Cu2Ag2TiTe4 in C2 by SCAN (remark: doubtful: it includes the strain energy of another functional's geometry) → alloy formation enthalpy from the I-42m parent compounds Cu4TiTe4 and Ag4TiTe4 1.227 meV per atom